MgScZrIr [F-43m], (110) surface, 9.4 Å film | r²SCAN | surface energy: 1.27 J/m2
Ga₃BNAs₃ [No. 1], neutral Ga-on-As antisite (Ga_As) (next to 4 Ga), pure-element reservoirs, 32-atom supercell | DFT-LDA (remark: doubtful: it includes the strain energy of another functional's geometry) | formation energy: 1.35 eV